Computed values

H2ZnSiO4 [Pm]
functional: DFT-PBE
theoretical minimum direct band gap: 3.631 eV